Calculated properties

MoO3·H2O (space group Ama2) | r2SCAN+D4 | formation energy -1.63 eV/atom [expt.: H2MoO4 (phase not stated): formation enthalpy -250 kcal/mol (298 K)]
SrSbH (space group P4/nmm) | DFT (PBEsol) | formation energy -0.58 eV/atom